First-principles data

InGaSTe, nanosheet, two layers, turned 180°, S over Te | r²SCAN+D3(BJ)-ATM | bilayer binding energy: 0.122 J/m^2
Co2NiPtSi4 (space group Pmm2, #25), 1 + 1 superlattice | PET-OMat-S (machine-learned potential) | mean atomic volume: 12.3 Å3/atom
Li2VS2 (space group Fmm2, #42) | SCAN | electronic density of states near the Fermi level (within about 0.4 eV): 0.323 states/eV per atom | spin polarization near E_F: 40.43 % | largest atomic spin magnetic moment: 1.784 μB
PtAgCu2 (space group P4/mmm, #123) | LDA | electronic density of states near the Fermi level (within about 0.4 eV): 0.310 states/eV per atom